Computed values

tetragonal CaPdPtGe2 [#119], Au_Pd, on 1 of 5 sublattice sites / GGA-PBEsol / density of electronic states g(E) within roughly 0.4 eV on either side of the Fermi level 0.423 states/eV per atom
Ti3Pt [Pm-3n], Au substituting for Ti, 1 in 24 / HSE / density of electronic states g(E) within roughly 0.4 eV on either side of the Fermi level 0.698 states/eV per atom